Relaxed structures from a DFT study of these cases:
- an O vacancy with added 2 F near the interface of HfO2 on GaN(0001)
- an O vacancy near the interface of HfO2 on GaN(0001)

They can include metastable forms and reference structures, such as a clean host or a free molecule. Learned potentials proposed many of the starting structures, and made any amorphous part.

A periodic cell (F2Ga75H4Hf36N75O72, charge +1, net moment 1 μB), relaxed in r2SCAN:
264
Lattice="11.4785 0 0 -0.4415 11.47 0 0.3635 -0.1144 23.3649" pbc="T T T"
N 6.717 0.425 0.065
N 8.949 2.606 0.082
N 5.777 3.385 0.069
N 2.561 3.979 0.1
N 10.968 4.721 0.137
N 4.894 6.377 0.096
N 1.812 7.019 0.101
N 10.241 7.871 0.089
N 0.978 10.258 0.11
N 0.559 1.583 0.18
N 6.975 8.63 0.168
N 8 5.641 0.266
N 9.311 10.925 0.306
N 3.658 0.991 0.378
N 4.091 9.374 0.359
Ga 4.366 4.561 0.711
Ga 0.545 8.427 0.697
Ga 8.814 9.076 0.704
Ga 8.486 0.859 0.781
Ga 10.728 2.915 0.822
Ga 7.545 3.79 0.78
Ga 1.247 5.261 0.779
Ga 9.828 6.103 0.821
Ga 5.886 10.11 0.788
Ga 5.386 1.641 0.859
Ga 2.228 2.219 0.896
Ga 3.516 7.534 0.854
Ga 2.706 10.668 0.851
Ga 6.619 6.848 0.953
Ga -0.366 11.39 0.985
N 8.452 0.767 2.741
N 7.566 3.821 2.748
N 4.432 4.581 2.708
N 1.346 5.326 2.745
N 0.5 8.402 2.696
N 8.861 9.142 2.702
N 5.794 9.977 2.743
N 5.367 1.551 2.792
N 2.253 2.267 2.829
N 10.667 3.008 2.787
N 9.767 6.107 2.772
N 6.651 6.862 2.844
N 3.566 7.629 2.783
N 2.703 10.684 2.798
N -0.395 11.42 2.879
Ga 6.694 0.283 3.415
Ga 3.599 1.007 3.423
Ga 8.891 2.541 3.411
Ga 5.787 3.345 3.394
Ga 2.683 4.07 3.4
Ga 11.076 4.808 3.41
Ga 8.012 5.592 3.428
Ga 4.874 6.337 3.426
Ga 1.778 7.111 3.392
Ga 10.207 7.901 3.375
Ga 7.115 8.67 3.401
Ga 4.036 9.42 3.408
Ga 0.947 10.143 3.445
Ga 9.289 10.918 3.412
Ga 0.491 1.753 3.468
N 5.796 3.319 5.346
N 1.804 7.123 5.35
N 10.204 7.899 5.343
N 6.691 0.243 5.356
N 3.594 1.001 5.364
N 0.489 1.767 5.404
N 8.889 2.534 5.37
N 2.697 4.073 5.356
N 11.082 4.827 5.371
N 7.999 5.603 5.373
N 4.896 6.363 5.367
N 7.117 8.661 5.352
N 4.037 9.412 5.355
N 0.939 10.167 5.388
N 9.312 10.936 5.364
Ga 11.521 -0.024 6.009
Ga 8.451 0.748 6.018
Ga 5.366 1.521 5.974
Ga 2.266 2.281 5.99
Ga 10.651 3.05 6.034
Ga 7.566 3.814 5.997
Ga 4.464 4.579 5.995
Ga 1.371 5.341 6.004
Ga 9.767 6.118 6.002
Ga 6.666 6.882 6.004
Ga 3.569 7.635 6.003
Ga 0.482 8.386 6.02
Ga 8.879 9.161 6.022
Ga 5.798 9.93 6.005
Ga 2.712 10.685 6.001
N 5.38 1.504 7.91
N 2.275 2.28 7.932
N 7.579 3.81 7.946
N 4.479 4.58 7.937
N 5.797 9.924 7.949
N 2.712 10.686 7.945
N 11.528 -0.007 7.961
N 8.459 0.74 7.973
N 10.668 3.057 8.005
N 1.379 5.344 7.965
N 9.76 6.122 7.959
N 6.665 6.889 7.964
N 3.569 7.636 7.961
N 0.479 8.389 7.974
N 8.881 9.171 7.979
Ga 3.614 1.012 8.544
Ga 5.802 3.285 8.538
Ga 6.684 0.228 8.595
Ga 0.532 1.76 8.604
Ga 8.89 2.522 8.593
Ga 2.717 4.058 8.559
Ga 11.086 4.871 8.611
Ga 7.991 5.607 8.579
Ga 4.895 6.365 8.597
Ga 1.81 7.126 8.616
Ga 10.186 7.897 8.643
Ga 7.117 8.676 8.641
Ga 4.039 9.418 8.598
Ga 0.935 10.188 8.567
Ga 9.343 10.941 8.652
N 6.696 0.213 10.539
N 3.643 1.018 10.466
N 5.815 3.266 10.464
N 2.753 4.043 10.499
N 7.967 5.599 10.531
N 0.936 10.199 10.501
N 0.574 1.773 10.588
N 8.912 2.513 10.571
N 11.092 4.899 10.594
N 4.872 6.365 10.563
N 1.792 7.119 10.598
N 10.179 7.901 10.601
N 7.11 8.693 10.598
N 4.032 9.422 10.55
N 9.371 10.948 10.62
Ga 10.721 3.073 11.05
Ga 7.551 3.795 11.057
Ga 4.52 4.539 11.125
Ga 6.66 6.906 11.139
Ga 0.465 8.45 11.128
Ga 2.709 10.724 11.078
Ga 8.437 0.682 11.193
Ga 5.394 1.504 11.171
Ga 2.383 2.277 11.162
Ga 1.453 5.277 11.169
Ga 3.557 7.664 11.192
Ga 11.581 -0.02 11.254
Ga 9.697 6.137 11.27
Ga 5.764 9.953 11.284
Ga 8.874 9.17 11.357
F 10.23 1.92 12.766
F 0.23 3.636 12.811
O 7.5 3.646 12.939
O 4.825 4.221 12.946
O 2.185 5.334 12.944
H 8.863 9.236 12.908
O 2.559 10.997 12.868
O 5.377 1.303 12.975
O 6.408 6.892 12.984
O 0.634 8.617 13.005
O 0.417 0.059 13.118
O 8.154 0.517 13.113
O 2.595 2.361 13.061
O 9.269 6.208 13.051
O 3.397 7.895 13.082
O 5.613 9.906 13.156
Hf 1.571 7.054 13.905
Hf 0.69 1.94 13.966
Hf 8.628 2.358 13.99
Hf 6.44 5.106 14.071
Hf 3.916 0.843 14.158
Hf 5.128 8.018 14.184
Hf 3.364 4.336 14.335
Hf 1.24 10.205 14.312
O 4.716 6.027 14.631
Hf 6.818 10.992 14.65
O 0.003 5.981 14.684
O 9.112 4.032 14.989
Hf 9.471 6.149 14.979
O 6.843 8.927 14.964
O 1.877 0.84 15.129
O 3.06 10.456 15.189
O 10.463 1.825 15.33
O 1.522 3.388 15.255
O 4.01 2.532 15.499
O 2.445 5.912 15.457
O 1.469 8.271 15.508
O 5.542 0.382 15.557
O 7.705 1.647 15.566
O 7.488 6.247 15.555
O 6.059 4.074 15.762
O -0.132 10.161 15.787
O 8.565 10.702 15.855
O 4.292 8.37 16.118
O 9.735 7.92 16.204
Hf 0.728 4.956 16.331
Hf 7.894 8.832 16.624
Hf 10.726 0.17 16.653
Hf 5.964 2.213 16.718
Hf 4.177 10.388 16.85
Hf 9.416 3.144 16.902
O 10.004 5.25 16.852
Hf 2.519 2.232 17.047
Hf 3.013 7.125 17.033
O 6.249 10.156 17.086
Hf 0.029 8.59 17.151
O 4.691 5.865 17.33
O 2.445 4.381 17.417
Hf 6.727 5.434 17.405
O 0.851 1.196 17.54
O 7.573 3.437 17.555
O 11.42 3.613 17.63
O 0.733 6.59 17.561
O 3.55 0.512 17.71
O 6.968 7.479 17.865
O 2.088 8.897 17.888
O 9.822 1.431 18.024
O 4.431 2.82 18.127
O 10.673 10.194 18.184
O 6.118 0.901 18.36
O 8.236 9.565 18.634
Hf 3.88 4.724 18.805
O 8.45 5.751 18.806
O 4.446 9.832 18.844
Hf 10.435 5.596 18.857
O 10.348 7.635 19.129
Hf 6.404 10.544 19.12
Hf 11.54 2.243 19.189
O 5.916 4.804 19.242
O 3.171 6.765 19.153
O 2.143 2.674 19.327
Hf 4.307 1.094 19.627
O 10.081 3.7 19.634
Hf 8.017 7.575 19.638
Hf 2.878 8.963 19.741
Hf 9.672 10.461 19.936
O 11.386 0.57 20.338
O 2.357 10.77 20.334
O 8.372 0.134 20.402
O 6.475 8.858 20.365
O 5.721 0.004 20.739
O 5.543 2.461 20.7
O 1.383 5.127 20.701
O 1.353 7.893 20.81
O 3.931 4.701 20.956
O 9.049 8.754 21.017
Hf 6.181 4.338 21.148
O 10.086 5.882 21.073
O 6.953 6.413 21.143
O 11.202 9.856 21.224
O 0.217 2.86 21.292
O 7.947 3.36 21.253
Hf 10.848 7.826 21.299
O 4.003 8.063 21.292
O 2.965 1.488 21.364
Hf 2.157 3.35 21.416
Hf 2.663 6.449 21.368
Hf 7.103 1.288 21.463
Hf 1.434 -0.033 21.62
Hf 10.001 3.909 21.666
Hf 5.909 7.91 21.976
H 8.272 5.754 22.637
H 3.955 0.967 22.723
H 9.775 10.825 22.659

A periodic cell (F2Ga75H4Hf36N75O72), relaxed in HSE06:
264
Lattice="11.4785 0 0 -0.4415 11.47 0 0.3635 -0.1144 23.3649" pbc="T T T"
N 6.711 0.459 0.076
N 5.757 3.468 0.117
N 2.558 4.067 0.11
N 10.243 7.902 0.084
N 0.987 10.291 0.09
N 0.586 1.718 0.239
N 8.961 2.647 0.164
N 10.973 4.755 0.204
N 4.832 6.455 0.19
N 1.804 7.07 0.249
N 6.971 8.676 0.216
N 4.125 9.392 0.191
N 7.99 5.678 0.299
N 9.331 10.985 0.286
N 3.656 1.049 0.368
Ga 0.517 8.477 0.728
Ga 8.806 9.123 0.663
Ga 8.476 0.888 0.802
Ga 5.389 1.694 0.85
Ga 7.538 3.835 0.815
Ga 4.355 4.641 0.762
Ga 9.817 6.146 0.829
Ga 5.812 10.114 0.831
Ga 2.784 10.661 0.769
Ga 0.109 0.014 0.923
Ga 2.25 2.279 0.939
Ga 10.732 2.972 0.901
Ga 1.225 5.289 0.874
Ga 6.611 6.907 0.961
Ga 3.53 7.689 0.951
N 0.479 8.458 2.718
N 8.855 9.199 2.691
N 0.043 0.008 2.842
N 8.442 0.814 2.757
N 5.359 1.601 2.791
N 10.65 3.062 2.849
N 7.547 3.87 2.778
N 4.412 4.636 2.751
N 1.329 5.37 2.813
N 9.749 6.16 2.789
N 5.789 10.035 2.787
N 2.7 10.731 2.755
N 2.256 2.325 2.862
N 6.636 6.915 2.862
N 3.545 7.693 2.862
Ga 6.683 0.329 3.421
Ga 3.594 1.039 3.411
Ga 8.869 2.586 3.425
Ga 5.767 3.391 3.403
Ga 2.672 4.121 3.44
Ga 11.048 4.863 3.441
Ga 7.991 5.648 3.434
Ga 4.86 6.399 3.441
Ga 1.759 7.17 3.413
Ga 10.184 7.961 3.372
Ga 7.107 8.733 3.393
Ga 4.027 9.49 3.418
Ga 0.945 10.21 3.417
Ga 9.293 10.966 3.391
Ga 0.483 1.795 3.468
N 10.173 7.956 5.341
N 6.665 0.303 5.365
N 3.569 1.049 5.362
N 0.462 1.813 5.406
N 8.857 2.585 5.383
N 5.766 3.37 5.357
N 2.666 4.123 5.386
N 11.05 4.879 5.392
N 7.972 5.655 5.383
N 4.87 6.417 5.381
N 1.769 7.175 5.37
N 7.095 8.72 5.355
N 4.01 9.474 5.367
N 0.914 10.226 5.373
N 9.29 10.99 5.352
Ga 11.492 0.024 6.001
Ga 8.425 0.796 6.01
Ga 5.336 1.572 5.972
Ga 2.235 2.323 5.985
Ga 10.619 3.096 6.026
Ga 7.536 3.866 5.996
Ga 4.436 4.634 5.99
Ga 1.334 5.394 6.012
Ga 9.741 6.177 5.995
Ga 6.639 6.943 5.989
Ga 3.539 7.695 5.988
Ga 0.449 8.448 6.006
Ga 8.853 9.219 6.012
Ga 5.772 9.989 5.996
Ga 2.681 10.737 5.996
N 5.332 1.562 7.912
N 2.219 2.322 7.928
N 4.431 4.636 7.927
N 9.733 6.181 7.944
N 6.623 6.954 7.946
N 3.527 7.695 7.943
N 5.753 9.988 7.945
N 2.667 10.735 7.942
N 11.477 0.039 7.957
N 8.414 0.79 7.964
N 10.618 3.102 7.993
N 7.538 3.869 7.95
N 1.327 5.391 7.971
N 0.436 8.445 7.96
N 8.844 9.23 7.972
Ga 3.563 1.06 8.525
Ga 5.75 3.347 8.518
Ga 2.669 4.102 8.533
Ga 7.962 5.685 8.536
Ga 6.643 0.29 8.589
Ga 0.468 1.807 8.595
Ga 8.848 2.566 8.583
Ga 11.028 4.906 8.606
Ga 4.851 6.425 8.559
Ga 1.769 7.182 8.584
Ga 10.147 7.952 8.63
Ga 7.077 8.739 8.614
Ga 3.999 9.468 8.586
Ga 0.888 10.238 8.553
Ga 9.288 10.999 8.652
N 3.567 1.064 10.446
N 5.75 3.347 10.446
N 6.639 0.291 10.536
N 2.688 4.079 10.471
N 7.945 5.706 10.472
N 4.819 6.423 10.514
N 3.987 9.465 10.546
N 0.881 10.24 10.486
N 0.479 1.806 10.575
N 8.84 2.561 10.555
N 11.011 4.915 10.588
N 1.744 7.163 10.552
N 10.135 7.957 10.586
N 7.059 8.762 10.565
N 9.292 11.015 10.624
Ga 7.51 3.904 10.944
Ga 2.654 10.764 11.048
Ga 5.316 1.577 11.126
Ga 2.28 2.309 11.111
Ga 10.624 3.094 11.112
Ga 4.448 4.615 11.075
Ga 1.364 5.326 11.077
Ga 6.607 6.967 11.067
Ga 0.425 8.485 11.107
Ga 11.514 0.01 11.232
Ga 8.372 0.757 11.247
Ga 3.501 7.698 11.178
Ga 5.726 10.025 11.249
Ga 9.658 6.196 11.271
Ga 8.821 9.225 11.33
F 0.181 3.498 12.79
O 7.483 4.014 12.779
O 2.537 10.983 12.847
O 5.237 1.497 12.927
F 9.916 2.072 12.924
O 1.929 5.293 12.876
O 6.342 6.946 12.901
H 8.796 9.292 12.885
O 2.482 2.36 13.024
O 4.596 4.457 12.951
O 0.626 8.583 12.972
O 0.315 0.039 13.088
O 9.398 6.255 13.087
O 3.365 7.811 13.076
O 5.616 9.998 13.131
O 7.973 0.624 13.175
Hf 1.5 7.015 13.905
Hf 0.435 1.845 14.044
Hf 8.052 2.53 14.014
Hf 6.282 5.179 14.029
Hf 3.892 0.799 14.146
Hf 3.009 4.023 14.095
Hf 5.186 8.214 14.062
Hf 1.238 10.172 14.309
Hf 6.971 10.973 14.807
O 0.012 5.898 14.901
O 4.881 6.317 14.856
O 6.966 8.873 14.926
O 1.852 0.775 15.042
O 6.394 3.374 14.993
O 9.282 3.812 14.956
Hf 9.452 5.964 14.993
O 3.076 10.436 15.187
O 1.389 3.278 15.284
O 2.522 5.744 15.335
O 1.456 8.233 15.447
O 5.568 0.388 15.471
O 10.554 1.64 15.494
O 3.933 2.514 15.489
O 7.455 5.934 15.523
O 7.856 1.463 15.763
O -0.131 10.081 15.757
O 8.676 10.574 15.902
O 4.442 8.473 16.037
O 9.669 7.739 16.161
Hf 0.891 4.912 16.47
Hf 5.92 2.17 16.65
Hf 3.857 6.668 16.58
Hf 7.966 8.75 16.65
Hf 10.793 0.04 16.74
Hf 4.248 10.423 16.838
Hf 9.341 2.908 16.858
O 6.341 10.151 16.99
Hf 2.532 2.146 17.104
O 9.284 5.068 17.115
O 5.114 5.224 17.129
Hf 0.098 8.461 17.091
O 2.554 4.302 17.41
O 7.421 3.267 17.506
O 0.858 1.166 17.585
O 11.253 3.658 17.582
Hf 7.164 5.327 17.636
O 3.503 0.434 17.73
O 0.307 6.409 17.661
O 7.085 7.385 17.915
O 1.813 8.87 17.971
O 9.832 1.313 18.099
O 6.017 0.716 18.229
O 4.442 2.705 18.161
O 10.652 10.025 18.174
O 3.46 6.648 18.6
O 8.221 9.51 18.677
O 4.49 9.626 18.713
Hf 3.994 4.638 18.868
Hf 10.291 5.476 18.89
Hf 6.406 10.46 19.097
Hf 11.501 2.187 19.214
O 2.074 2.678 19.32
O 5.981 4.775 19.326
O 8.328 5.659 19.3
O 10.147 7.519 19.283
Hf 2.908 8.636 19.546
Hf 4.369 1.023 19.631
O 10.03 3.585 19.682
Hf 7.973 7.591 19.827
Hf 9.709 10.38 19.934
O 11.46 0.483 20.336
O 8.394 0.083 20.382
O 6.443 8.871 20.441
O 2.558 10.468 20.36
O 5.771 -0.061 20.667
O 5.591 2.39 20.713
O 1.588 5.005 20.756
O 1.457 7.626 20.806
O 4.053 4.616 20.993
O 11.349 9.691 21.031
O 10.255 5.751 21.143
O 4.048 7.649 21.051
O 9.082 8.776 21.13
Hf 6.216 4.341 21.23
O 2.968 1.35 21.253
O 11.667 2.811 21.299
O 7.954 3.266 21.326
O 6.888 6.444 21.332
Hf 10.905 7.719 21.268
Hf 7.139 1.229 21.445
Hf 2.121 3.221 21.462
Hf 1.152 11.181 21.48
Hf 9.996 3.834 21.721
Hf 2.732 6.296 21.68
Hf 5.752 8.007 22.075
H 9.746 10.934 22.64
H 3.947 1.026 22.717
H 8.233 5.793 22.674

A periodic cell (Ga75H4Hf36N75O73), relaxed in r2SCAN:
263
Lattice="11.4785 0 0 -0.4415 11.47 0 0.3635 -0.1144 23.3649" pbc="T T T"
N 6.709 0.44 0.081
N 8.955 2.622 0.131
N 5.76 3.429 0.104
N 2.554 4.035 0.094
N 10.241 7.888 0.079
N 0.987 10.269 0.088
N 0.576 1.667 0.203
N 10.976 4.737 0.182
N 4.838 6.424 0.175
N 1.804 7.051 0.227
N 6.971 8.658 0.213
N 4.125 9.369 0.19
N 7.995 5.658 0.283
N 9.326 10.957 0.285
N 3.657 1.018 0.361
Ga 4.355 4.609 0.741
Ga 0.52 8.458 0.718
Ga 8.801 9.101 0.665
Ga 8.475 0.865 0.791
Ga 7.537 3.811 0.797
Ga 9.823 6.128 0.819
Ga 5.815 10.099 0.829
Ga 2.783 10.633 0.76
Ga 5.387 1.665 0.856
Ga 2.241 2.247 0.907
Ga 10.732 2.941 0.865
Ga 1.231 5.269 0.851
Ga 6.611 6.885 0.947
Ga 3.532 7.655 0.939
Ga -0.339 11.445 0.927
N 4.418 4.609 2.738
N 0.485 8.43 2.711
N 8.859 9.171 2.692
N 2.705 10.705 2.75
N 8.447 0.79 2.751
N 5.362 1.575 2.794
N 2.256 2.298 2.839
N 10.655 3.036 2.823
N 7.554 3.846 2.765
N 1.334 5.345 2.797
N 9.755 6.134 2.779
N 5.795 10.009 2.786
N -0.395 11.45 2.843
N 6.642 6.888 2.852
N 3.551 7.664 2.853
Ga 6.689 0.304 3.419
Ga 3.594 1.014 3.401
Ga 8.876 2.563 3.414
Ga 5.774 3.367 3.395
Ga 2.677 4.093 3.424
Ga 11.054 4.836 3.428
Ga 7.998 5.622 3.427
Ga 4.867 6.37 3.434
Ga 1.765 7.142 3.407
Ga 10.191 7.932 3.369
Ga 7.111 8.704 3.39
Ga 4.032 9.463 3.411
Ga 0.953 10.18 3.411
Ga 9.294 10.94 3.388
Ga 0.487 1.772 3.455
N 10.184 7.922 5.342
N 9.298 10.961 5.348
N 6.673 0.277 5.365
N 3.578 1.024 5.355
N 0.471 1.789 5.397
N 8.865 2.561 5.375
N 5.777 3.346 5.35
N 2.677 4.099 5.376
N 11.058 4.852 5.385
N 7.983 5.629 5.378
N 4.883 6.391 5.379
N 1.78 7.146 5.366
N 7.103 8.689 5.354
N 4.019 9.446 5.363
N 0.926 10.194 5.367
Ga 11.505 -0.004 5.986
Ga 8.435 0.77 6.004
Ga 5.346 1.55 5.968
Ga 2.247 2.299 5.974
Ga 10.627 3.07 6.022
Ga 7.545 3.843 5.995
Ga 4.448 4.608 5.988
Ga 1.343 5.367 6.006
Ga 9.747 6.146 6.004
Ga 6.653 6.912 5.996
Ga 3.55 7.667 5.987
Ga 0.46 8.418 6.005
Ga 8.863 9.188 6.007
Ga 5.782 9.96 5.992
Ga 2.692 10.71 5.99
N 11.5 0.008 7.939
N 5.348 1.544 7.913
N 2.239 2.301 7.918
N 4.452 4.611 7.929
N 3.54 7.668 7.945
N 5.768 9.958 7.943
N 2.683 10.709 7.938
N 8.431 0.761 7.959
N 10.626 3.073 7.993
N 7.547 3.844 7.95
N 1.337 5.364 7.97
N 9.738 6.144 7.964
N 6.644 6.921 7.958
N 0.449 8.414 7.962
N 8.861 9.194 7.965
Ga 3.579 1.034 8.52
Ga 5.77 3.326 8.539
Ga 2.689 4.082 8.525
Ga 6.655 0.264 8.576
Ga 0.487 1.777 8.571
Ga 8.847 2.542 8.58
Ga 11.043 4.874 8.616
Ga 7.969 5.643 8.578
Ga 4.869 6.402 8.565
Ga 1.783 7.154 8.59
Ga 10.161 7.92 8.636
Ga 7.095 8.711 8.615
Ga 4.013 9.443 8.585
Ga 0.905 10.208 8.552
Ga 9.314 10.964 8.629
N 3.589 1.04 10.445
N 6.652 0.272 10.526
N 0.508 1.777 10.54
N 5.768 3.33 10.476
N 2.713 4.067 10.463
N 7.945 5.652 10.532
N 4.84 6.409 10.519
N 4.005 9.446 10.547
N 0.903 10.209 10.486
N 8.83 2.528 10.553
N 11.03 4.871 10.615
N 1.761 7.136 10.566
N 10.151 7.919 10.595
N 7.083 8.743 10.565
N 9.329 10.974 10.592
Ga 5.335 1.556 11.136
Ga 2.296 2.292 11.072
Ga 10.624 3.042 11.061
Ga 7.512 3.856 11.059
Ga 4.466 4.606 11.086
Ga 1.38 5.3 11.075
Ga 6.621 6.957 11.101
Ga 0.437 8.461 11.121
Ga 2.67 10.742 11.056
Ga 11.54 -0.016 11.23
Ga 8.401 0.713 11.172
Ga 3.523 7.681 11.183
Ga 5.746 10.007 11.237
Ga 9.672 6.163 11.298
Ga 8.845 9.199 11.338
O 5.222 1.487 12.933
O 10.536 2.699 12.889
O 7.523 3.835 12.938
O 1.79 5.173 12.902
O 6.337 7.014 12.925
H 8.824 9.279 12.885
O 2.533 10.975 12.854
O 2.368 2.399 12.985
O 4.602 4.49 12.96
O 0.627 8.56 12.992
O 0.321 -0.018 13.088
O 8.28 0.647 13.102
O 9.362 6.264 13.102
O 3.368 7.807 13.073
O 5.641 10.094 13.114
Hf 8.74 2.539 13.873
Hf 1.514 6.978 13.888
Hf 0.544 1.776 14.033
Hf 3.049 4.002 14.126
Hf 6.301 5.206 14.106
Hf 5.192 8.268 14.085
Hf 3.934 0.747 14.171
Hf 1.294 10.109 14.342
Hf 7.005 11.101 14.7
O 0.005 5.967 14.903
O 4.875 6.394 14.877
O 6.95 9.009 14.909
Hf 9.446 6.099 15.032
O 1.897 0.692 15.084
O 9.361 3.993 15.069
O 3.176 10.382 15.165
O 10.465 1.646 15.348
O 1.358 3.268 15.263
O 2.535 5.698 15.292
O 3.874 2.464 15.443
O 6.094 3.785 15.41
O 5.625 0.422 15.486
O 7.462 6.138 15.533
O 1.544 8.189 15.468
O 7.864 1.687 15.569
O -0.119 10.065 15.753
O 8.634 10.677 15.887
O 4.512 8.521 16.102
O 9.671 7.853 16.186
Hf 0.86 4.915 16.44
Hf 5.939 2.235 16.642
Hf 3.748 6.784 16.574
Hf 10.78 0.069 16.693
Hf 7.91 8.81 16.651
Hf 9.287 2.977 16.899
Hf 4.299 10.462 16.883
Hf 2.538 2.158 17.1
Hf 0.076 8.49 17.14
O 6.352 10.181 17.076
O 9.233 5.166 17.152
O 5.04 5.456 17.223
O 2.516 4.315 17.399
O 0.822 1.226 17.518
O 7.437 3.271 17.621
O 11.212 3.7 17.57
Hf 7.112 5.373 17.627
O 0.31 6.432 17.64
O 3.501 0.46 17.732
O 7.087 7.431 17.933
O 1.804 8.97 17.962
O 9.818 1.336 18.055
O 4.448 2.778 18.123
O 10.641 10.095 18.165
O 6.006 0.747 18.261
O 3.32 6.722 18.613
O 8.226 9.556 18.693
Hf 3.946 4.728 18.85
O 4.483 9.671 18.762
Hf 10.279 5.515 18.889
Hf 6.413 10.512 19.149
Hf 11.495 2.22 19.191
O 2.078 2.653 19.291
O 5.951 4.813 19.318
O 8.303 5.692 19.317
O 10.164 7.571 19.255
Hf 4.371 1.083 19.634
Hf 2.881 8.703 19.551
O 10.012 3.603 19.665
Hf 7.968 7.627 19.825
Hf 9.699 10.432 19.937
O 11.454 0.533 20.316
O 8.391 0.142 20.405
O 2.529 10.526 20.387
O 6.443 8.91 20.466
O 1.594 5.036 20.647
O 5.752 -0.009 20.712
O 5.585 2.443 20.697
O 1.426 7.681 20.804
O 4.033 4.66 20.991
O 4.038 7.682 21.035
O 10.25 5.785 21.135
O 9.076 8.812 21.134
O 11.329 9.748 21.054
Hf 6.204 4.395 21.213
O 2.974 1.405 21.268
O 11.68 2.859 21.28
O 7.947 3.326 21.318
O 6.882 6.473 21.325
Hf 10.888 7.763 21.27
Hf 2.139 3.266 21.427
Hf 7.124 1.288 21.476
Hf 1.129 11.248 21.512
Hf 2.702 6.338 21.628
Hf 9.988 3.858 21.706
Hf 5.741 8.019 22.074
H 9.746 10.891 22.636
H 3.97 0.999 22.707
H 8.243 5.777 22.657
